Simulation summary

Compound & Case & Method & Remark & Result \\
\hline
amorphous Co79Y21 & - & DFT-r2SCAN & a learned potential made the glass & specific heat capacity in the harmonic approximation at 100 K 0.239 J g⁻¹ K⁻¹; specific heat capacity in the harmonic approximation at 150 K 0.304 J g⁻¹ K⁻¹; specific heat capacity in the harmonic approximation at 200 K 0.334 J g⁻¹ K⁻¹; specific heat capacity in the harmonic approximation at 250 K 0.350 J g⁻¹ K⁻¹; specific heat capacity in the harmonic approximation at 300 K 0.359 J g⁻¹ K⁻¹; specific heat capacity in the harmonic approximation at 400 K 0.369 J g⁻¹ K⁻¹ \\
amorphous HfSiO4 & holes trapped by the film itself & DFT-HSE06 & this method failed its lab check; a learned potential made the glass & standard deviation of the (+2/+1) charge transition level above the VBM across sites 0.42 eV; standard deviation of the (+1/0) charge transition level above the VBM across sites 0.19 eV; standard deviation of the (+2/0) charge transition level above the VBM across sites 0.28 eV \\
amorphous ZrYOx (Zr:Y = 76:24) & - & r2SCAN+rVV10 & a learned potential made the glass; this method failed its lab check; its conductivities tend to be low & harmonic Allen-Feldman heat conductivity at 300 K 0.993 W/(m·K); thermal diffusivity α at 300 K 0.403 mm²/s \\
amorphous Ge–Si–Te–Se (42 at.% Ge, 14 at.% Si, 27 at.% Te and 17 at.% Se) & - & r2SCAN+rVV10 & a learned potential made the glass & specific heat capacity in the harmonic approximation at 100 K 0.200 J g⁻¹ K⁻¹; specific heat capacity in the harmonic approximation at 150 K 0.241 J g⁻¹ K⁻¹; specific heat capacity in the harmonic approximation at 200 K 0.263 J g⁻¹ K⁻¹; specific heat capacity in the harmonic approximation at 250 K 0.275 J g⁻¹ K⁻¹; specific heat capacity in the harmonic approximation at 300 K 0.283 J g⁻¹ K⁻¹; specific heat capacity in the harmonic approximation at 400 K 0.291 J g⁻¹ K⁻¹ \\